* Cu4Si5S8 (space group I-4m2), element: Si: an NMR calculation (GIPAW in r2SCAN-L, calibrated on measured shifts) mean shift of ²⁹Si -13 ppm